Computed values

[PBEsol] Ti6PtIn (Pm-3): DOS near EF (about ±0.4 eV) = 1.193 states/eV per atom